Al(N(CH$_3$)$_2$)Br$_2$ on the Al-terminated γ-TiAl(110) surface by r2SCAN+rVV10//rev-vdW-DF2 (remark: the same calculation in rev-vdW-DF2 missed its lab check; the slab's lower magnetic state isn't used) → E$_{ad}$ (negative = bound) -2.67 eV, formation energy relative to Al(s), HBr(g), CH$_4$(g), NH$_3$(g) and H$_2$(g) -3.05 eV
LaCp3 adsorbed on hydroxylated α-Al2O3(0001), with 15.3 bridging OH per nm², coverage 0.73 per nm², intact by rev-vdW-DF2//r2SCAN+rVV10 (remark: not checked against measurements) → energy of adsorption, negative when adsorption is favorable -1.01 eV